First-principles data

Compound, Symmetry, Case, Method, Remark, Apparent carrier concentration from the magnitude of the mean Hall coefficient at 295 K [×10²² cm⁻³], Carrier Hall mobility normalised to a mean free path of 1 nm at 295 K [cm²/(V s)]
LaOs2, P63/mmc, r2SCAN structure, PBEsol + Boltzmann transport with a constant mean free path, the same calculation in r2SCAN missed its lab check, 15.5, 0.339